Calculated properties

DFT-r2SCAN predicts that V5B6 (space group Pmma) has a work of adhesion to MgO(001) by r2SCAN of 2.46 J/m² and a wetting ratio with MgO(001) by r2SCAN of 0.32. DFT-r2SCAN gives CoNi (space group No. 51) (partner: MgO(001)) a work of adhesion to MgO(001) by r2SCAN of 1.20 J/m² and a wetting ratio with MgO(001) by r2SCAN of 0.22. DFT-r2SCAN predicts that LaPtAlO (space group No. 129) (partner: MgO(001)) has a work of adhesion to MgO(001) by r2SCAN of 1.24 J/m² and a wetting ratio with MgO(001) by r2SCAN of 0.62. DFT-r2SCAN gives Sc6Ni3Bi4 (space group P-4m2) (partner: MgO(001)) a work of adhesion to MgO(001) by r2SCAN of 1.66 J/m². DFT-r2SCAN predicts that Li2TaIr4Al (space group P4/mmm) (partner: MgO(001)) has a work of adhesion to MgO(001) by r2SCAN of 1.97 J/m² and a wetting ratio with MgO(001) by r2SCAN of 0.41.